Simulation summary

| compound | symmetry | system | theory | remark | result | observed |
|---|---|---|---|---|---|---|
| NiRhAl4 | P3m1 | - | MS-B86bl | doubtful | density of states within about 0.2 eV of the Fermi level 0.426 states/eV per atom | - |
| V2GaC | P63/mmc | +2.4% biaxial strain in the (10-10) plane | r²SCAN | - | density of states within about 0.2 eV of the Fermi level 0.603 states/eV per atom; energy relative to the unstrained cell 16.44 meV/atom; mean in-plane stress, positive in tension 8.914 GPa | - |
| CoAgPtNiAl4 | Pmmm | - | HSE | doubtful: it relaxed to a cell whose proportions differ from the given one's by over 8% | density of states within about 0.2 eV of the Fermi level 0.209 states/eV per atom; spin polarisation near the Fermi level -7.43 %; largest spin moment on one atom 1.546 μB | - |
| Sn5C3Ge2 | P3m1 | +3.38% shear strain between [1-100] and [11-20] | r²SCAN | doubtful | density of states within about 0.2 eV of the Fermi level 0.161 states/eV per atom | - |
| GaIn3N2Sb2 | Pm | - | GGA-PBEsol | doubtful: the average over energy may be far from the value at the Fermi level itself, and can even change the other way | density of states within about 0.2 eV of the Fermi level 0.280 states/eV per atom | - |
| TaWMo4RuIr | Pmm2 | - | SOGGA | - | density of states within about 0.2 eV of the Fermi level 1.095 states/eV per atom | - |
| Sn3S3Se2Te | P3m1 | - | r2SCAN+D3(BJ) | doubtful: the average over energy may be far from the value at the Fermi level itself, and can even change the other way | density of states within about 0.2 eV of the Fermi level 0.135 states/eV per atom | - |
| MnIr2Sn | Fm-3m | - | WC | - | density of states within about 0.2 eV of the Fermi level 0.521 states/eV per atom; mean Fermi velocity 3.564 10⁵ m/s; spin polarisation near the Fermi level 11.66 %; largest spin moment on one atom 3.689 μB | - |
| ZrTiGe | P-62m | at 5 GPa | GGA-PBEsol | - | density of states within about 0.2 eV of the Fermi level 0.642 states/eV per atom | - |
| Hf3TiPt6 | Amm2 | - | WC | - | density of states within about 0.2 eV of the Fermi level 0.515 states/eV per atom | - |
| Ti6NiAs2 | P-62m | - | LDA | - | density of states within about 0.2 eV of the Fermi level 0.824 states/eV per atom | - |
| InBi (indium bismuthide) | P-6m2 | - | HSE | doubtful: it relaxed to a cell whose proportions differ from the given one's by over 8% | density of states within about 0.2 eV of the Fermi level 0.446 states/eV per atom; mean Fermi velocity 12.04 10⁵ m/s | - |
| Ni5Sn | Cmmm | under biaxial strain of +2% in the (001) plane | LDA | - | density of states within about 0.2 eV of the Fermi level 1.500 states/eV per atom | - |
| MoRu2Al6 | Fmmm | -1% biaxial strain in the (001) plane | GGA-PBEsol | - | density of states within about 0.2 eV of the Fermi level 0.681 states/eV per atom; energy relative to the unstrained cell 2.821 meV/atom; mean in-plane stress, positive in tension -3.236 GPa | - |
| CoPd3 | P4/nmm | on the lattice of CoNi3 | optB88-vdW | - | density of states within about 0.2 eV of the Fermi level 1.202 states/eV per atom; spin polarisation near the Fermi level -0.16 %; largest spin moment on one atom 1.353 μB | unstrained CoPd3 (phase not stated): ordered moment 2 μB (for Co, neutron diffraction) |
| V5Mn4Cu | P4/mmm | - | GGA-PBEsol | - | density of states within about 0.2 eV of the Fermi level 0.571 states/eV per atom | - |
| Cu3Au-type Pt3Sn | - | +3.6% shear, axes [110] and [001] | HISS | - | density of states within about 0.2 eV of the Fermi level 0.218 states/eV per atom; mean Fermi velocity 4.127 10⁵ m/s; energy relative to the unstrained cell 6.352 meV/atom; shear stress 3.487 GPa | - |
| ZrNi2As2 | I4/mmm | - | HLE17 | - | density of states within about 0.2 eV of the Fermi level 0.530 states/eV per atom | - |
| Ni3Pd3InSn | Pm | (010)-plane biaxial strain: +2%, cell clamped out of plane | r²SCAN | - | density of states within about 0.2 eV of the Fermi level 0.748 states/eV per atom; energy relative to the unstrained cell 12.33 meV/atom; mean in-plane stress, positive in tension 6.615 GPa | - |
| Hf5Os4Co | P4/mmm | +1.5% biaxial strain in the (001) plane | HSEsol | - | density of states within about 0.2 eV of the Fermi level 0.202 states/eV per atom | - |
| NiAs-type aluminum phosphide | P63/mmc | (11-20)-plane biaxial strain: -2.25%, cell clamped out of plane | MS2 | - | density of states within about 0.2 eV of the Fermi level 0.097 states/eV per atom | - |
| Fe4Co2SiGe | P-4m2 | - | r²SCAN | - | density of states within about 0.2 eV of the Fermi level 0.604 states/eV per atom; spin polarisation near the Fermi level -28.07 %; largest spin moment on one atom 2.826 μB | - |
| HfTaS2Se2 | C2/m | under biaxial strain of -0.75% in the (100) plane | rev-vdW-DF2 | - | density of states within about 0.2 eV of the Fermi level 0.349 states/eV per atom; energy relative to the unstrained cell 1.380 meV/atom; mean in-plane stress, positive in tension -1.288 GPa | - |
| InGaNSb | P3m1 | at 12 GPa | r²SCAN | - | density of states within about 0.2 eV of the Fermi level 0.261 states/eV per atom | - |